transition-state theory on HSE06-D3(BJ)//r²SCAN+rVV10 with a ωB97M-V cluster correction run on α-cristobalite SiO2(101) with 4.9 single silanols per nm², reaction O-H* + BMe3 → O-BMe2* + CH4 (first ligand exchange), 1.63 nm² cell (remark: r2SCAN+rVV10 missed its lab check on barriers) finished: log10 of the rate constant of crossing the barrier in s⁻¹ (from the adsorbed state, 300 °C) = 2.4, log10 of the rate constant of crossing the barrier in s⁻¹ (from the adsorbed state, 400 °C) = 3.7
transition-state theory on ωB97M-V//r²SCAN+rVV10 run on Si(100)-(2×1)-H with singly H-terminated dimer atoms, reaction Si-H* + ZrCp(NMe2)3 → Si-Zr(C5H5)(NMe2)2* + HNMe2 (ligand exchange on a hydrogen-ended surface), surface cell area 1.18 nm² (remark: not checked against measurements; a lower path may exist) finished: log10 of the rate constant of crossing the barrier in s⁻¹ (from the adsorbed state, 100 °C) = 2.4, log10 of the rate constant of crossing the barrier in s⁻¹ (from the adsorbed state, 200 °C) = 4.5, log10 of the rate constant of crossing the barrier in s⁻¹ (from the adsorbed state, 300 °C) = 5.9, log10 of the rate constant of crossing the barrier in s⁻¹ (from the adsorbed state, 400 °C) = 6.9
transition-state theory on RPBE//r²SCAN+rVV10 run on H-terminated Si0.5Ge0.5(100)-(2×1) surface with one H per dimer atom, etch step (*Si)2GeF2 + HF(g) + H2O(g) → (*Si)GeF3 + *SiH + H2O(g) (HF breaking the Ge-Si back bond, with H2O as the proton's relay; once the site has reacted with 1 HF), initial first coordination shell of one Ge: F at 1.74, 1.76 Å and Si at 2.39, 2.39 Å, in-plane cell area 1.22 nm² (remark: r2SCAN+rVV10 missed its lab check on barriers; a lower path may exist; one random arrangement of the alloy) finished: log10 of the rate constant of crossing the barrier in s⁻¹ (from the adsorbed state, 25 °C) = -19.2